Q: What does PBEsol give for SnWO5 [Amm2] (remark: doubtful: the gap is so narrow that the bands may be crossed or inverted)?
A: The computed lowest direct band-gap energy E_dir is 0.507 eV.

Q: What does PBEsol give for Zr3Ta2Si3 [P63/mcm]?
A: The atomic volume is 17.5 Å³ per atom.

Task: estimate the LDA result for Tl2TeCl6 [Fm-3m] (+0.75% biaxial strain in the (001) plane).
Answer: energy relative to the unstrained structure 0.107 meV/atom and average in-plane normal stress (+ tensile, − compressive) 0.258 GPa

Task: estimate the SevenNet-l3i5 (machine-learned potential) result for NbMnCoIn [F-43m].
Answer: Hill-averaged shear modulus GH 26.33 GPa, E_VRH 74.47 GPa, single-crystal elastic constant C11 170.2 GPa, single-crystal elastic constant C12 131.1 GPa, single-crystal elastic constant C44 32.13 GPa and Poisson's ratio νH in the Hill approximation 0.414

Q: What does LDA give for Mg2CdZnTe4 [P3m1] (P3m1 order with 20% unlike pairs)?
A: The atomic volume is 31.7 Å³ per atom.

Q: What does LDA give for Cd6Se5Te [R3]?
A: The atomic volume is 28.2 Å³ per atom.

As measured, SiC (3C, F-43m) has a formation enthalpy of -64 kJ/mol.
Task: estimate the PBE result for 21R-SiC [R3m] (remark: doubtful: it includes the strain energy of another functional's geometry).
Answer: formation energy from the elements -0.23 eV atom⁻¹

Task: estimate the PBE result for Pb2SnTiO6 [P4/mmm] (remark: doubtful).
Answer: reciprocal of the direction-averaged inverse hole effective mass 0.500 mₑ

Q: What does GFN1-xTB (tight binding) give for Si3Ge2Sn [P3m1] (-0.5% biaxial strain in the (0001) plane)?
A: The lowest zone-center optical phonon frequency (negative if imaginary) is 37.22 cm⁻¹.

Task: estimate the PBE result for AgCl [P63/mmc].
Answer: relative energy (rocksalt phase = 0) -4.83 meV/atom

Task: estimate the AM05 result for LaScInN3 [Imm2] (remark: doubtful: the gap is so narrow that the bands may be inverted).
Answer: electron effective mass 0.21 mₑ

Q: What does r2SCAN give for MoW3Te8 [Imm2] (-2.25% uniaxial strain along [001], other dimensions held)?
A: The reciprocal of the direction-averaged inverse hole effective mass is 0.532 mₑ.

Task: estimate the PBE result for Si6GeC5 [P31m] (+1% biaxial strain in the (0001) plane).
Answer: electron effective mass 0.32 mₑ

Task: estimate the PBEsol result for SnSiO4 [C2] (remark: doubtful).
Answer: reciprocal of the direction-averaged inverse hole effective mass 8.359 mₑ

Task: estimate the LDA result for HfZr4CN4 [R-3m] (+4.5% uniaxial strain along [0001]).
Answer: atomic volume 12.0 Å³ per atom

Q: What does PET-OMat-S (machine-learned potential) give for Li2BiVS6 [R-3]?
A: The lowest zone-center optical phonon frequency (negative if imaginary) is -145.2 cm⁻¹.